{"formula": "SrTe₃", "sg": "P4̄2₁m, no. 113", "xc": "PBEsol", "lattice parameter a [angstrom]": 7.764, "length of lattice vector c [angstrom]": 4.145}
{"formula": "TaNbFe2B2", "sg": "Amm2", "case": "neutral Nb vacancy, 30-atom cell", "xc": "r2SCAN", "average outward relaxation of the first-neighbor shell around the defect [angstrom]": -0.026, "maximum host-atom displacement [angstrom]": 0.092}